1. 4H-SiC (space group P63mc), K on C's site, 4H polytype, hexagonal (h) C site, charge +1, 2 unpaired electrons, no free-carrier scattering, 1e20 defects/cm³, averaged over directions: PBEsol (partly with r2SCAN force constants) + T-matrix and Boltzmann transport (remark: the same calculation in r2SCAN missed its lab check on dopants that give free carriers; the defect's scattering is probably a little low; leaves out scattering by the defect's spin or reorientation; from a small supercell, whose images affect the defect strongly; sensitive to a small gap between the defect's levels) 300 K lattice thermal conductivity with phonon MFPs boundary-limited to 20 nm 22.8 W m-1 K-1, 300 K lattice thermal conductivity with phonon MFPs boundary-limited to 100 nm 46.3 W m-1 K-1, 300 K lattice thermal conductivity with phonon MFPs boundary-limited to 1000 nm 75.8 W m-1 K-1